Simulation summary

With HSE06 on r2SCAN geometries, we obtain for an O atom (bonded to 4 Zn at 1.94 to 2.01 Å) in amorphous gallium zinc oxide with an atomic Ga:Zn ratio of 1:1 (non-defective cell, melt-quench realization 4) (remark: such values missed their lab check; a learned potential made the glass) a ¹⁷O NMR quadrupolar coupling parameter C_Q of 2.74 MHz.